{"formula": "corundum-type In2O3", "sg": "R-3c", "case": "Sc substituting for In, 1 in 16", "xc": "DFT-PBEsol", "substitutional energy [eV]": -4.79}